{"compound": "Bi₄Se₅Te", "space_group": "No. 12", "system": "2D sheet, 1 layer", "method": "PBE+D3(BJ)", "ionization potential [eV]": 5.87}
{"compound": "Al₄HfZrC₅", "space_group": "No. 160", "method": "PBEsol", "lattice constant a [Å]": 3.321, "length of lattice vector c [Å]": 40.76}
{"compound": "CsKRb₂Zr₂F₁₂", "space_group": "No. 156", "method": "LDA", "remark": "doubtful: it includes the strain energy of another functional's geometry", "CsRbZrF₆–KRbZrF₆ mixing energy (P-3m1 endmembers as reference) [meV/atom]": 1.976}
{"compound": "demicheleite-(Cl) (BiSCl)", "space_group": "Pnma", "system": "neutral Bi interstitial, 24-atom cell, from the pure elements", "method": "PET-OMat-S+D3(BJ) (machine-learned potential)", "E_form [eV]": 1.92}
{"compound": "Ge₂SiN₄", "space_group": "No. 11", "system": "(010) face, 6.0 Å film", "method": "HSE06@PBE", "EA [eV]": 4.35}
{"compound": "SnSSe", "space_group": "C2/m", "method": "PET-OMat-S+D3(BJ) (machine-learned potential)", "mean atomic volume [Å³/atom]": 24.3}
{"compound": "HfTaNbN₃", "space_group": "No. 11", "system": "neutral Ta vacancy, 24-atom cell", "method": "AM05", "average DOS within approximately ±0.4 eV of the Fermi level [states/eV per atom]": 0.285}
{"compound": "MoReS3Se", "space_group": "Pm", "system": "sheet, 2 layers", "method": "revPBE", "remark": "doubtful", "WF [eV]": 4.06}